compound & functional & effective mass of electrons [m_e] \\
\hline
P-aurous bromide & LDA & 0.43 \\